Simulation summary

| Formula | Symmetry | System | Functional | Result |
|---|---|---|---|---|
| ScZr8 | - | (10-10) film, about 7 Å thick ({11-20} on the underlying hexagonal axes) | HSE06 | calculated band-gap energy 0.00 eV |
| Br2 Cr1 (001) surface | P42/mnm, No. 136 | d_slab = 9.4 Å | PET-OMat-S+D3(BJ) (machine-learned potential) | surface energy σ 0.56 J m⁻² |
| Ti1 V4 W1 | F-43m, No. 216 | Cr_W center, 1/4 substitution | r2SCAN | density of electronic states g(E) within roughly 0.4 eV on either side of the Fermi level 1.419 states/eV per atom |
| MgPd3P | P-1 | neutral Pd-on-P antisite, 30-atom cell | PBEsol | density of electronic states g(E) within roughly 0.4 eV on either side of the Fermi level 0.410 states/eV per atom |